DFT results

GGA-PBEsol run on Y₂CdZrO₆ [P2₁/c, no. 14] finished: directionally averaged hole effective mass (harmonic mean) = 1.311 m_0
PBE+D3 run on 21R-SiC [R3m] finished: directionally averaged hole effective mass (harmonic mean) = 0.634 m_0; vs measured: SiC (6H, P63mc): hole mass = 1 m_e (p-type, Hall measurements)
r²SCAN+rVV10 run on Sn₃S₅Se [P3m1, no. 156] finished: directionally averaged hole effective mass (harmonic mean) = 0.557 m_0
rev-vdW-DF2 run on GeSi₅N₈ [I4̄, no. 82] (remark: doubtful) finished: directionally averaged hole effective mass (harmonic mean) = 1.417 m_0
GGA-PBEsol run on HfZrSe₄ [P2₁/m, no. 11] (remark: doubtful) finished: directionally averaged hole effective mass (harmonic mean) = 0.277 m_0
GGA-PBEsol run on FeAsS [P21/c], -1.5% biaxial strain in the (001) plane (remark: doubtful) finished: directionally averaged hole effective mass (harmonic mean) = 1.519 m_0
GGA-PBEsol run on γ-silicon nitride [Fd3̄m, no. 227], -0.8% biaxial strain parallel to (110) (remark: doubtful) finished: directionally averaged hole effective mass (harmonic mean) = 0.776 m_0
r²SCAN+D3(BJ) run on bismuth sulfide, 2D sheet finished: directionally averaged hole effective mass (harmonic mean) = 1.442 m_0